## Sc₃CuAl₂, (101) film, around 12 Å thick, {310} surface in the parent cubic setting
HSE06 hybrid DFT results
calculated band gap E_g: 0.0 eV

## PdPtSn₂S₈ (P1̄)
TASK results
calculated band gap E_g: 0.9 eV

## BaSrHfSe₄ (Pm)
evGW@r2SCAN results
calculated band gap E_g: 3.6 eV

## ordered BiSbSe₁.₅Te₁.₅ (P2/m), sheet, layer count 1
HSE06+D3 results
calculated band gap E_g: 0.8 eV

## ZrSnTe₄ (P2/m), sheet, layer count 1
HISS results
calculated band gap E_g: 0.0 eV

## (100) Sc₂Pt₂Ga surface (Immm), film thickness 4.2 Å
HSE06 hybrid DFT results
calculated band gap E_g: 0.0 eV

## K₂SBr₃Cl₃ (Fmm2)
WC results
calculated band gap E_g: 1.4 eV

## (112̄0) Ga₃NPSb surface (P3m1), film thickness 7.5 Å
DFT (PBEsol) results
calculated band gap E_g: 0.4 eV

## (010) double perovskite Ca₂NiWO₆ surface, film thickness 11.0 Å
HLE16 results
calculated band gap E_g: 0.2 eV

## LaY3Bi2AsTe (C2/m)
HSE06 hybrid DFT results
calculated band gap E_g: 0.0 eV

## SrCa₅O₆ (C2/m)
GW (G0W0 from r2SCAN) results
calculated band gap E_g: 5.8 eV

## (100) Zr₂Co₂Sn surface (P4/mbm), film thickness 10.6 Å
HSE06 hybrid DFT results
calculated band gap E_g: 0.0 eV